Task: estimate the CCSD(T)//ωB97X-D3(BJ) result for the gas-phase ion-pair formation e⁻ + InHI → InH⁺ + I⁻ + e⁻ (remark: not checked against measurements).
Answer: thermochemical threshold at 0 K 6.60 eV

Q: What does r²SCAN-D4/SMD//B3LYP-D4 give for the aqueous cleavage of the Si-O bond of Si(CH2NH2)(OH)2-OSiH3 (a cluster model of a low-k film or a silane's monolayer) by HF2⁻ (associative pathway, 3 additional explicit waters, etchant concentration 1 mol/L) (remark: this method missed its lab check)?
A: The Gibbs free energy of the reactant complex relative to the separated reactants at 25 °C is -49.0 kJ/mol, the Gibbs free energy of the first transition state (Si-F bond formation) relative to the separated reactants at 25 °C is -25.4 kJ/mol, the Gibbs free energy change for forming the intermediate adduct from the separated reactants at 25 °C is -43.6 kJ/mol, the ΔG(isolated reactants → transition state 2) for cleavage of the Si–O bond at 25 °C is -3.5 kJ/mol and the relative free energy of the product complex (PC) at 25 °C, with the sum of the isolated reactants set to zero is -36.7 kJ/mol.